Simulation summary

Fm-3m YP(100) on P212121 Ag2GeO3(001) by r2SCAN+rVV10 (remark: this method failed a lab check: work of separation) → work of separation 1.97 J/m²
Nb3Au (100) [Pm-3n]/Na2S5 (001) [Pnma] by r2SCAN+rVV10 (remark: this method failed a lab check: work of separation) → work of separation 3.79 J/m²